Q: What does DD-PBE0 + transition-state theory with r2SCAN prefactors give for interstitial hydrogen in amorphous gallium zinc oxide (Ga:Zn = 2:1) (168-atom sample no. 2) (remark: a learned potential made the glass; the activation energy is too high, to judge by measurements)?
A: The log10 of the defect's diffusivity in cm²/s (charge +1, at 100 °C) is -16.8, the log10 of the defect's diffusivity in cm²/s (charge +1, at 200 °C) is -13.6, the log10 of the defect's diffusivity in cm²/s (charge +1, at 300 °C) is -11.5 and the log10 of the defect's diffusivity in cm²/s (charge +1, at 400 °C) is -10.1.

Task: estimate the r2SCAN meta-GGA result for an O atom (bonded to 2 In and 2 Ga; 3.25 Å from the defect) at an O vacancy holding two H (charge +2; as one H on metal and a hydroxyl; the missing O was bonded to 1 In and 2 Ga; nearest metals In at 2.0 Å, Ga at 2.2 Å, Ga at 2.2 Å, Ga at 3.2 Å and In at 3.3 Å) in amorphous In-Ga oxide (In:Ga = 1:1) (remark: not checked against measurements; a learned potential made the glass; the structure isn't a minimum in HSE06; without the cell's charged background, about 0.2 eV higher per unit of positive charge; with the core hole its sign may differ).
Answer: initial-state O 1s binding-energy shift (relative to its element's mean in the defect-free film) 0.09 eV and initial-state O 1s binding-energy shift (relative to the same atom without the defect) -0.08 eV